Computed values

S diffusion along the Σ27 (115)[1-10] symmetric tilt grain boundary in fcc Cu / r2SCAN (remark: this method missed its lab check) / migration barrier of the S_Cu–V_Cu complex in the [11̄0] direction 0.62 eV / migration barrier of the S_Cu–V_Cu complex in the [552̄] direction 0.69 eV / activation energy for migration of the S interstitial or interstitialcy along [11̄0] 0.35 eV / activation energy for migration of the S interstitial or interstitialcy along [552̄] 1.30 eV
S diffusion along the coincidence interface of Cu(111) with two sheets of graphene, matched at 12:13 surface cells, rotated by 16.1°, graphene strained by -1.5% and -1.5% / r²SCAN+rVV10 (remark: the same calculation in r2SCAN missed its lab check; an idealized interface) / migration barrier of the S_Cu–V_Cu complex in the [1̄01] direction 0.51 eV / migration barrier of the S_Cu–V_Cu complex in the [12̄1] direction 0.51 eV / activation energy for migration of the S interstitial or interstitialcy along [1̄01] 0.16 eV / activation energy for migration of the S interstitial or interstitialcy along [12̄1] 0.16 eV